With r2SCAN, we obtain for substitutional B on the Mg site paired with substitutional B on the Mg site in rocksalt MgO (charge +2, Ci symmetry, local vibrational mode: the 6th highest of 8, mostly of atoms other than the defect's B and B) (remark: its lab check passed, but had no case like this) an isotope shift of the harmonic wavenumber (¹⁰B in place of ¹¹B at both of the defect's B) of 2.8 cm-1.

With r2SCAN, we obtain for Ca on Y's site next to Si on Y's site in cubic Y2O3 (Ia-3) (charge 0, C1 symmetry, local vibrational mode: the 3rd highest of 4, mainly a stretch of O-Si) (remark: its lab check passed, but had no case like this) an isotope shift of the harmonic wavenumber (³⁰Si in place of ²⁸Si at the defect's Si) of -9.4 cm-1 and an isotope shift of the harmonic wavenumber (¹⁸O in place of ¹⁶O at an O 1.69 Å from the defect's Si) of -15.5 cm-1.

With r2SCAN, we obtain for Cl on S's site next to interstitial H in 2H-MoS2 (P63/mmc) (2H polytype, at the measured lattice, charge -1, Cs symmetry, local vibrational mode: the 2nd highest of 4) an isotope shift of the harmonic wavenumber (D in place of the defect's H) of -345.5 cm-1 and a harmonic H/D wavenumber ratio (D in place of the defect's H) of 1.404.

With r2SCAN, we obtain for substitutional B on the Si site paired with an O interstitial defect in zincblende SiGe (an ordered alloy, charge -1, C1 but nearly Cs symmetry, local vibrational mode: the highest of 6, mainly a stretch of Si-O) (remark: the structure may be metastable in r2SCAN) an isotope shift of the harmonic wavenumber (¹⁸O in place of ¹⁶O at the defect's O) of -44.9 cm-1 and an isotope shift of the harmonic wavenumber (³⁰Si in place of ²⁸Si at a Si 1.60 Å from the defect's O) of -7.6 cm-1.

Calculations on substitutional Li on the Ga site paired with substitutional P on the N site in alpha-GaN (charge -2, C3v symmetry, local vibrational mode: the 6th highest of 7, 2-fold degenerate, in a phonon gap) with r2SCAN (remark: its lab check passed, but had no case like this) yield an isotope shift of the harmonic wavenumber (⁶Li in place of ⁷Li at the defect's Li) of 6.6 cm-1.

Calculations on substitutional Ga on the Si site paired with substitutional S on the O site in α-quartz SiO2 (charge +2, C1 symmetry, local vibrational mode: the only one, mainly a stretch of O-S, in a phonon gap) with r2SCAN (remark: its lab check passed, but had no case like this; may lie within the host's longitudinal optical band) yield an isotope shift of the harmonic wavenumber (³⁴S in place of ³²S at the defect's S) of -6.6 cm-1.

Calculations on substitutional Be on the In site paired with substitutional O on the P site in zincblende InP (charge 0, C3v symmetry, local vibrational mode: the 8th highest of 8, in a phonon gap) with r2SCAN (remark: its lab check passed, but had no case like this) yield an isotope shift of the harmonic wavenumber (¹⁸O in place of ¹⁶O at the defect's O) of -9.6 cm-1.

With r2SCAN, we obtain for C on O's site next to Ti on Zr's site in monoclinic ZrO2 (P21/c) (charge +4, at a 3-fold site of O, C1 symmetry, local vibrational mode: the 2nd highest of 2, mainly a stretch of O-C) (remark: its lab check passed, but had no case like this; the structure may be metastable in r2SCAN) an isotope shift of the harmonic wavenumber (¹³C in place of ¹²C at the defect's C) of -32.2 cm-1 and an isotope shift of the harmonic wavenumber (¹⁸O in place of ¹⁶O at an O 1.30 Å from the defect's C) of -24.4 cm-1.

Calculations on a substitutional Bi atom paired with a substitutional S atom in Ge-I (at the measured lattice, charge -1, Cs symmetry, local vibrational mode: the highest of 2, an asymmetric Ge-S-Ge stretch) with r2SCAN yield an isotope shift of the harmonic wavenumber (³⁴S in place of ³²S at the defect's S) of -8.6 cm-1.

With r2SCAN, we obtain for substitutional O on the As site paired with a H interstitial defect in ZB GaAs (charge +2, Cs symmetry, local vibrational mode: the 4th highest of 5) an isotope shift of the harmonic wavenumber (D in place of the defect's H) of -6.5 cm-1, a harmonic H/D wavenumber ratio (D in place of the defect's H) of 1.019 and an isotope shift of the harmonic wavenumber (¹⁸O in place of ¹⁶O at the defect's O) of -16.9 cm-1.

Calculations on substitutional Y on the Ge site paired with a H interstitial defect in α-quartz GeO2 (P3_121) (charge 0, C1 symmetry, local vibrational mode: the 3rd highest of 4, mostly of atoms other than the defect's H, in a phonon gap) with r2SCAN (remark: its lab check passed, but had no case like this) yield an isotope shift of the harmonic wavenumber (D in place of the defect's H) of -21.5 cm-1, a harmonic H/D wavenumber ratio (D in place of the defect's H) of 1.033 and an isotope shift of the harmonic wavenumber (¹⁸O in place of ¹⁶O at an O 0.98 Å from the defect's H) of -26.8 cm-1.

With r2SCAN, we obtain for C on As's site next to interstitial H in zinc-blende AlAs (F-43m) (charge -2, C2v symmetry, local vibrational mode: the 4th highest of 14) an isotope shift of the harmonic wavenumber (¹³C in place of ¹²C at the defect's C) of -21.9 cm-1.